DFT results

[HSE] A-type La2O3, Zn substituting for La, charge 0, spin 1/2, about Cs symmetry, nucleus: La with 7 O at 2.32 to 2.84 Å, 5.28 Å from the atom with the most spin, mean of 2 alike (remark: a lower, rearranged state exists; the isotropic part lacks core polarization): ¹³⁹La isotropic hyperfine coupling constant = 2.12 MHz, lanthanum-139 axial hyperfine parameter b (with A∥ = a + 2b) = 0.82 MHz